Simulation summary

Crystal & Case & Functional & Remark & Result \\
\hline
bare W(110) surface & reaction Ru(C6H6)(chd) → C12H13Ru* + H* (by C-H scission; Ru(C6H6)(chd) = (benzene)(1,3-cyclohexadiene)ruthenium), lateral cell area 1.13 nm², under 10 Pa of gas & transition-state theory on r2SCAN+rVV10 & this method missed its lab check on sticking probabilities; crowded by its periodic images; the adsorbed molecule has a nearly broken bond & base-10 logarithm of the per-site net rate in s⁻¹ at 150 °C, assuming no competing reactions 0.4; base-10 logarithm of the per-site net rate in s⁻¹ at 250 °C, assuming no competing reactions 2.8; base-10 logarithm of the per-site net rate in s⁻¹ at 350 °C, assuming no competing reactions 3.9; base-10 logarithm of the per-site net rate in s⁻¹ at 450 °C, assuming no competing reactions 4.1 \\
amorphous InGaZnO4 & O atom (bonded to 1 In and 2 Ga; 3.01 Å from the defect) at an O vacancy (charge 0; the missing O was bonded to 3 In and 1 Ga; nearest metals In at 1.5 Å, In at 2.1 Å, Ga at 2.5 Å, In at 2.8 Å and Ga at 3.5 Å) & HSE06 on r2SCAN geometries & such values missed their lab check; a learned potential made the glass & ¹⁷O quadrupole coupling C_Q (eQV_zz/h) 5.37 MHz \\
clean TiN(100) surface & reaction InCp → In* + C5H5* (InCp = (cyclopentadienyl)indium), in-plane cell area 1.16 nm² & r2SCAN+rVV10 & - & Bader partial charge on the reacting In atom in the transition-state structure 0.24 e \\
SiBr$_{2}$CH$_{3}$* → CH$_{3}$* + SiBr$_{2}$* on Si-terminated C54-TiSi$_{2}$(111) & - & r2SCAN+rVV10//rev-vdW-DF2 & the same calculation in rev-vdW-DF2 missed its lab check & activation barrier relative to the adsorbed reactant 0.93 eV \\